{"formula": "cubic Ti-V compound TiV2", "sg": "Fd-3m", "case": "Ta_{Ti}, 1 in every 8 substituted", "xc": "SCAN", "density of states within about 0.4 eV of the Fermi energy [states/eV per atom]": 2.072}
{"formula": "Hf5Pt3", "sg": "I4/mcm", "case": "neutral Hf vacancy (15-fold site), 32-atom cell", "xc": "PBEsol", "density of states within about 0.4 eV of the Fermi energy [states/eV per atom]": 0.986}
{"formula": "hexagonal Nb3V2N5 (niobium vanadium nitride)", "sg": "P-6m2", "xc": "r2SCAN", "density of states within about 0.4 eV of the Fermi energy [states/eV per atom]": 0.173}
{"formula": "orthorhombic Ca-Ru-Ga compound CaRuGa2", "sg": "Pnma", "xc": "r²SCAN-L", "density of states within about 0.4 eV of the Fermi energy [states/eV per atom]": 0.503}
{"formula": "cubic Nb-Ir compound Nb3Ir", "sg": "Pm-3n", "xc": "AM05", "density of states within about 0.4 eV of the Fermi energy [states/eV per atom]": 0.759}
{"formula": "tetragonal Sr2Pd3AlSi4 (strontium palladium aluminum silicide)", "sg": "P-4m2", "case": "Si_{Pd}^{0} (5-fold site), 30-atom simulation cell", "xc": "TM", "density of states within about 0.4 eV of the Fermi energy [states/eV per atom]": 0.346}
{"formula": "cubic Co-Cu-Al compound CoCuAl2", "sg": "Fm-3m", "case": "Al_{Cu}^{0}, 32-atom simulation cell", "xc": "LDA", "density of states within about 0.4 eV of the Fermi energy [states/eV per atom]": 0.483}
{"formula": "tetragonal Sr-Mg-Pd-Ga compound SrMgPd2Ga", "sg": "I-4m2", "xc": "r²SCAN+SOC", "density of states within about 0.4 eV of the Fermi energy [states/eV per atom]": 0.437}
{"formula": "tetragonal Rh-Pt-Zn compound RhPt3Zn4", "sg": "P4/mmm", "case": "Mg_{Zn}, 1 in every 16 substituted", "xc": "PBEsol", "density of states within about 0.4 eV of the Fermi energy [states/eV per atom]": 0.253}
{"formula": "tetragonal Mg-V-Pd compound MgVPd14", "sg": "P4/mmm", "case": "Ag_{Pd} (site 1 of 5), 1 in every 28 substituted", "xc": "r²SCAN+D3(BJ)", "density of states within about 0.4 eV of the Fermi energy [states/eV per atom]": 1.085, "spin polarization near EF [%]": 19.64, "maximum atom-resolved spin moment [μB]": 1.708}
{"formula": "tetragonal Hf-Fe-Au compound Hf5Fe2Au", "sg": "I4/mcm", "xc": "LDA", "density of states within about 0.4 eV of the Fermi energy [states/eV per atom]": 0.899}
{"formula": "monoclinic Ca2AuGe2 (calcium gold germanide)", "sg": "C2/m", "case": "Ta_{Ca} (11-fold site), 1 in every 12 substituted", "xc": "PBEsol", "density of states within about 0.4 eV of the Fermi energy [states/eV per atom]": 0.320}
{"formula": "tetragonal Mg-Cu-Zn compound MgCu2Zn4", "sg": "I4/mmm", "case": "V_{Cu}^{0}, 28-atom simulation cell", "xc": "HSE06", "density of states within about 0.4 eV of the Fermi energy [states/eV per atom]": 0.260}
{"formula": "monoclinic Mg-Zn-Ga compound MgZnGa", "sg": "C2/m", "case": "V_{Ga}^{0}, 24-atom simulation cell", "xc": "PBEsol", "remark": "doubtful: a label or description may not fit the structure that was computed", "density of states within about 0.4 eV of the Fermi energy [states/eV per atom]": 0.315}
{"formula": "Co2Ni3Cu2", "sg": "I4mm", "xc": "PBEsol", "density of states within about 0.4 eV of the Fermi energy [states/eV per atom]": 0.980, "spin polarization near EF [%]": -58.43, "maximum atom-resolved spin moment [μB]": 1.702}
{"formula": "monoclinic Y6SiS5", "sg": "C2/m", "case": "Se_{S} (site 2 of 3), x_Se = 20%", "xc": "r2SCAN", "density of states within about 0.4 eV of the Fermi energy [states/eV per atom]": 0.365}
{"formula": "trigonal Nb3Mo3Al2C4 (niobium molybdenum aluminum carbide)", "sg": "P3m1", "case": "Al_{i}^{0}, 48-atom simulation cell", "xc": "PBEsol", "remark": "doubtful: the cells may differ in a second way, such as a distortion that only some of them made, so their differences needn't come from the stated change", "density of states within about 0.4 eV of the Fermi energy [states/eV per atom]": 0.536}
{"formula": "PtAg2Cu3", "sg": "Cm", "case": "Pd substituting for Pt, 1 in 9", "xc": "BEEF-vdW", "density of states within about 0.4 eV of the Fermi energy [states/eV per atom]": 0.321}
{"formula": "Rh4PtAl5", "sg": "P4/mmm", "case": "neutral Al vacancy (site 3 of 3), 40-atom cell", "xc": "HSE06", "density of states within about 0.4 eV of the Fermi energy [states/eV per atom]": 0.224}
{"formula": "monoclinic Pd-Sn-Bi compound Pd6SnBi2", "sg": "Cm", "case": "Ga_{Sn}, 1 in every 4 substituted", "xc": "HSE06", "density of states within about 0.4 eV of the Fermi energy [states/eV per atom]": 0.275}
{"formula": "HfZr6C2N5", "sg": "Imm2", "case": "O substituting for C (next to 2 Hf and 4 Zr), 1 in 4", "xc": "r²SCAN+D3(BJ)", "density of states within about 0.4 eV of the Fermi energy [states/eV per atom]": 0.276}
{"formula": "Ta6Re6S23Cl", "sg": "P1", "xc": "rMS-RPBEl", "density of states within about 0.4 eV of the Fermi energy [states/eV per atom]": 0.260}
{"formula": "hexagonal V-Cr-Ir compound VCrIr6", "sg": "P-6m2", "case": "Fe_{Ir} (site 2 of 2), 1 in every 18 substituted", "xc": "PBEsol", "density of states within about 0.4 eV of the Fermi energy [states/eV per atom]": 0.642}
{"formula": "monoclinic Y2Zn5Si (yttrium zinc silicide)", "sg": "P2_1/m", "case": "O_{i}^{0}, 32-atom simulation cell", "xc": "HSE06", "density of states within about 0.4 eV of the Fermi energy [states/eV per atom]": 0.275}
{"formula": "ZrRh6Ge4", "sg": "P-6m2", "case": "neutral Ge vacancy (9-fold site), 33-atom cell", "xc": "r2SCAN", "density of states within about 0.4 eV of the Fermi energy [states/eV per atom]": 0.533}
{"formula": "HfNbAg2Ge4", "sg": "Imma", "xc": "PBEsol", "density of states within about 0.4 eV of the Fermi energy [states/eV per atom]": 0.255, "energy of mixing ΔE_mix (reference states: HfAgGe2 and NbAgGe2, both in space group P4/nmm) [meV/atom]": -5.355}
{"formula": "orthorhombic La-Sc-Zn-Ga compound La2ScZn3Ga4", "sg": "C222", "xc": "r²SCAN+SOC", "density of states within about 0.4 eV of the Fermi energy [states/eV per atom]": 0.373}
{"formula": "orthorhombic Mn-Fe-Ga compound MnFeGa12", "sg": "Amm2", "case": "Al_{Ga} (next to 1 Fe and 10 Ga), 1 in every 24 substituted", "xc": "PBEsol", "remark": "doubtful: the cells may differ in a second way, such as a distortion that only some of them made, so their differences needn't come from the stated change", "density of states within about 0.4 eV of the Fermi energy [states/eV per atom]": 0.360}
{"formula": "cubic Hf-Ti-Cr compound HfTiCr4", "sg": "F-43m", "xc": "HISS", "density of states within about 0.4 eV of the Fermi energy [states/eV per atom]": 0.403}
{"formula": "WRhAl2", "sg": "Cmmm", "xc": "MS-PBEl", "density of states within about 0.4 eV of the Fermi energy [states/eV per atom]": 0.515}
{"formula": "rhombohedral In3Te4 (indium telluride)", "sg": "R-3m", "case": "Nb_{In} (site 1 of 2), 1 in every 12 substituted", "xc": "SOGGA", "density of states within about 0.4 eV of the Fermi energy [states/eV per atom]": 0.445}
{"formula": "tetragonal V-Hg-Ga compound VHg2Ga", "sg": "P4/mmm", "xc": "r2SCAN", "density of states within about 0.4 eV of the Fermi energy [states/eV per atom]": 0.596, "G_VRH [GPa]": 40.25, "VRH Young's modulus [GPa]": 107.6, "C11 [GPa]": 166.5, "C12 [GPa]": 88.31, "C13 [GPa]": 83.62}